DFT results

crystal & space group & system & theory & theoretical band gap E_g [eV] \\
\hline
tetragonal intermetallic Co6LiZnGa4 & I4/mmm & (100) biaxial strain, ε = +1% & DFT-LDA & 0.0 \\